First-principles data

* AsC2GaMn4 (P-6m2), under an applied pressure of 4.5 GPa: r2SCAN volume 11.1 Å³/atom
* Mo6Ti7 (R-3m), biaxial ε∥ = +1.5%, (0001) plane: MACE-MPA-0 (machine-learned potential) volume 17.1 Å³/atom
* AlGa (Pm-3m): r2SCAN volume 16.9 Å³/atom
* AgCa2CuLa2Pd2 (Cm): r2SCAN volume 25.3 Å³/atom